| Compound | Symmetry | System | Method | Remark | Result |
|---|---|---|---|---|---|
| tetragonal ordered Ge₀.₅Sn₀.₅S₂ | I-4 | - | LDA | doubtful: it relaxed to a cell whose proportions differ from the given one's by over 8% | hole mass (harmonic mean over directions) 0.466 m_e |
| orthorhombic PtWSi | Amm2 | - | SevenNet-l3i5 (machine-learned potential) | doubtful: it relaxed to a cell whose proportions differ from the given one's by over 8% | lowest optical phonon at the zone centre (negative if imaginary) -76.15 cm⁻¹ |
| CuNi3 | Pm-3m | - | GGA-PBEsol | - | volume 11 Å³ per atom |
| rock-salt TiN | Fm-3m | +2% biaxial strain in the (110) plane | PET-OMAD-S (machine-learned potential) | - | lowest optical phonon at the zone centre (negative if imaginary) 475.1 cm⁻¹ |
| Ti2WCN2 | P3m1 | - | PET-OMAD-S (machine-learned potential) | - | lowest optical phonon at the zone centre (negative if imaginary) 119.7 cm⁻¹ |
| PtSnSe₄ | - | atomically thin sheet, +1.2% biaxial strain in its plane | GGA-PBE | - | energy relative to the unstrained cell 3.099 meV/atom; mean in-plane stress, positive in tension 0.961 N/m |
| orthorhombic V₂NbNaO₈ | Pmmn | - | r²SCAN | - | net magnetic moment 0.0 μB per atom |
| MgZnO2 | P3m1 | P3m1 order with 12% unlike pairs | GGA-PBEsol | - | formation energy -2.1 eV per atom |